[r2SCAN] Pt3Ag2 (space group P-3m1): ρ0λ along c = 14.34 10⁻¹⁶ Ω m²
[PBEsol] Sc2Pt3Al (space group #166): ρ0λ along c = 7.060 10⁻¹⁶ Ω m²